Computed values

| crystal | symmetry | functional | remark | calculated energy depth to which empty surface states extend into the bandgap [eV] | calculated in-gap extent of occupied surface states above the bulk VBM [eV] | calculated total in-gap energy width of surface states [eV] |
|---|---|---|---|---|---|---|
| Cd3PCl3 | P-3m1 | a search for surface states (r²SCAN+rVV10) | may differ on a face or cut of like energy | 0.00 | 0.77 | 0.77 |
| CuAu-type InGaP2 | - | a search for surface states (r²SCAN) | may differ on a face or cut of like energy | 0.22 | 0.02 | 0.24 |
| chalcopyrite AgGaTe2 | - | a search for surface states (r²SCAN) | may differ on a face or cut of like energy | 0.00 | 0.00 | 0.00 |
| ZnAlAsS | R3m | a search for surface states (r²SCAN) | - | 0.00 | 0.00 | 0.00 |
| Bi4V2O11 | P21/c | a search for surface states (r²SCAN) | - | 0.00 | 0.35 | 0.35 |
| strontium tin oxide (Sr2SnO4) | P42/ncm, tetragonal | a search for surface states (r²SCAN) | - | 0.09 | 0.19 | 0.28 |
| Cu2CdSnTe3S | Cm, monoclinic | a search for surface states (r²SCAN+rVV10) | a learned potential puts a cut that couldn't be used 0.14 J/m² lower; a narrow gap among heavy atoms, without spin-orbit coupling | 0.00 | 0.00 | 0.00 |
| YVO4 | I41/amd | a search for surface states (r²SCAN) | - | 0.00 | 0.36 | 0.36 |
| ZnBeSi2N4 | I-4, tetragonal | a search for surface states (r²SCAN) | may differ on a face or cut of like energy | 0.29 | 0.57 | 0.86 |
| BeCdGe2P4 | I-4, tetragonal | a search for surface states (r²SCAN) | - | 0.00 | 0.05 | 0.05 |
| barium terbium silver sulfide (BaTbAgS3) | C2/m, monoclinic | a search for surface states (r²SCAN) | 4f levels left out | 0.00 | 0.00 | 0.00 |
| Hg2GeO4 | Pnma, orthorhombic | a search for surface states (r²SCAN) | may differ on a face or cut of like energy | 0.00 | 0.03 | 0.03 |
| TlCuZrSe3 | Cmcm | a search for surface states (r²SCAN) | a narrow gap among heavy atoms, without spin-orbit coupling | 0.02 | 0.04 | 0.06 |
| Ag2Al2Se3S | C2, monoclinic | a search for surface states (r²SCAN+rVV10) | may differ on a face or cut of like energy | 0.00 | 0.21 | 0.21 |
| thallium mercury tin telluride (Tl2HgSnTe4) | I-42m, tetragonal | a search for surface states (r²SCAN) | may differ on a face or cut of like energy; a narrow gap among heavy atoms, without spin-orbit coupling | 0.00 | 0.00 | 0.00 |
| copper indium aluminum selenide (Cu2InAlSe4) | I-4, tetragonal | a search for surface states (r²SCAN) | may differ on a face or cut of like energy | 0.00 | 0.00 | 0.00 |
| ZnInPSe | R3m, rhombohedral | a search for surface states (r²SCAN+rVV10) | - | 0.00 | 0.00 | 0.00 |
| Ag2SnSe2S | Cmc21, orthorhombic | a search for surface states (r²SCAN+rVV10) | - | 0.00 | 0.00 | 0.00 |
| Ag3PbP7 | P21/m | a search for surface states (r²SCAN) | may differ on a face or cut of like energy; a narrow gap among heavy atoms, without spin-orbit coupling | 0.65 | 0.00 | 0.65 |
| lead bismuth oxide (PbBi12O20) | I23, cubic | a search for surface states (r²SCAN) | may differ on a face or cut of like energy | 0.00 | 0.21 | 0.21 |
| BeCdSi2P4 | I-4, tetragonal | a search for surface states (r²SCAN+rVV10) | may differ on a face or cut of like energy | 0.00 | 0.31 | 0.31 |
| Mg4Te3S | I-42m, tetragonal | a search for surface states (r²SCAN+rVV10) | may differ on a face or cut of like energy | 0.00 | 0.20 | 0.20 |
| chalcopyrite MgSiAs2 | I-42d, tetragonal | a search for surface states (r²SCAN+rVV10) | may differ on a face or cut of like energy | 0.38 | 0.00 | 0.38 |
| barium copper hafnium selenide (Ba2Cu2HfSe5) | C2/m, monoclinic | a search for surface states (r²SCAN) | may differ on a face or cut of like energy | 0.00 | 0.00 | 0.00 |
| copper cadmium phosphide (Cu2Cd3P10) | R3m, rhombohedral | a search for surface states (r²SCAN) | a learned potential puts a cut that couldn't be used 0.06 J/m² lower | 0.20 | 0.17 | 0.36 |
| Ba2SiTe4 | P21/m, monoclinic | a search for surface states (r²SCAN+rVV10) | may differ on a face or cut of like energy | 0.00 | 0.00 | 0.00 |
| barium strontium titanium oxide (Ba7SrTi8O24) | I4mm, tetragonal | a search for surface states (r²SCAN) | may differ on a face or cut of like energy | 0.17 | 0.13 | 0.30 |
| BaZr2O5 | Pnma | a search for surface states (r²SCAN) | may differ on a face or cut of like energy | 0.00 | 0.23 | 0.23 |
| magnesium mercury zinc selenide (MgHgZn2Se4) | I-42m, tetragonal | a search for surface states (r²SCAN+rVV10) | may differ on a face or cut of like energy | 0.00 | 0.10 | 0.10 |
| CuAu-ordered Ga2SbAs | P-4m2 | a search for surface states (r²SCAN+rVV10) | may differ on a face or cut of like energy | 0.00 | 0.00 | 0.00 |
| Ba4Ga6O13 | Iba2 | a search for surface states (r²SCAN) | the crystal distorts in a learned potential | 0.17 | 0.00 | 0.17 |
| magnesium mercury zinc selenide (Mg2HgZnSe4) | I-42m, tetragonal | a search for surface states (r²SCAN) | may differ on a face or cut of like energy | 0.00 | 0.03 | 0.03 |